Task: estimate the r²SCAN+rVV10 result for LiGa2SbSe2 (#119).
Answer: density ρ 4.75 g cm⁻³, formation energy ΔE_cp relative to the most competing phases 65 meV per atom and atomisation energy per atom 3.35 eV per atom

Task: estimate the HSE06 fit to orders result for V2SiO4 (#227) (transition: Néel).
Answer: T_N^MF (HSE06, energy mapping) 678 K and θ_CW (HSE06, fit to magnetic configurations) -2095 K

Q: What does PBEsol+DMFT at 600 K with a fixed double counting give for RbTiTe2 (rubidium titanium telluride) (#12)?
A: The DMFT magnetic-ion character of the band-edge states (lesser of the two edge values, 0 if there is no gap or a broad band defines it) is 0.00 %.

Task: estimate the PBEsol+DMFT at 600 K with a fixed double counting result for Y3MnC4 (yttrium manganese carbide) (#71) (double counting: fixed, bands: pbesol, kelvin: 600).
Answer: DMFT magnetic-ion character of the band-edge states (lesser of the two edge values, 0 if there is no gap or a broad band defines it) 0.00 %

Task: estimate the an optimally tuned hybrid (PBE-based, with a spin-orbit correction) result for RbK2Na6Sb3 (rubidium potassium sodium antimonide) (#164).
Answer: calculated optimally tuned hybrid-functional separation between the lowest direct gap and the fundamental gap 0.00 eV

Task: estimate the r²SCAN+U result for Cs3Na2Mn2F9 (cesium sodium manganese fluoride) (#139).
Answer: modulus of rigidity (G) 22 GPa and modulus of elasticity 58 GPa

Task: estimate the DFT-r2SCAN result for La3Si3Sb (Cmcm).
Answer: density ρ 5.67 g cm⁻³, formation energy ΔE_cp relative to the most competing phases 157 meV per atom, atomisation energy per atom 4.88 eV per atom and DOS(E_F) 0.28 per eV per atom

Task: estimate the r²SCAN+U result for Cr3Nb2WO12 (chromium niobium tungsten oxide) (#109).
Answer: formation energy per atom -2.58 eV per atom

Task: estimate the r²SCAN+U result for Fe17O24 (Cm).
Answer: density ρ 4.91 g cm⁻³ and formation energy ΔE_cp relative to the most competing phases 44 meV per atom

Q: What does r²SCAN+rVV10 give for Mn(SH)Br (#156)?
A: The atomic volume is 19.7 Å³ per atom.

Q: What does r²SCAN+rVV10 give for LiBiO2(OH)2 (#14)?
A: The modulus of rigidity (G) is 56 GPa and the modulus of elasticity is 138 GPa.

Task: estimate the r²SCAN+U result for FeF3 (I-4).
Answer: calculated band-gap energy 1.83 eV

Task: estimate the DFT-r2SCAN result for Y2Mg2O5 (yttrium magnesium oxide) (#166).
Answer: formation energy per atom -3.22 eV per atom

Measurements on SrLaAlO4 (tetragonal, I4/mmm) find a density of 5.93 g/cm³.
Q: What does DFT-r2SCAN give for lanthanum strontium aluminate (#107)?
A: The density ρ is 5.94 g cm⁻³, the formation energy ΔE_cp relative to the most competing phases is -10 meV per atom and the atomisation energy per atom is 6.40 eV per atom.

Q: What does DFT-r2SCAN give for ScGa3O3 (C2/m)?
A: The formation energy per atom is -2.05 eV per atom.

Task: estimate the r²SCAN+rVV10 result for NiTi2Te5 (nickel titanium telluride) (#164).
Answer: density ρ 6.62 g cm⁻³, formation energy ΔE_cp relative to the most competing phases 65 meV per atom, atomisation energy per atom 4.02 eV per atom and DOS(E_F) 0.56 per eV per atom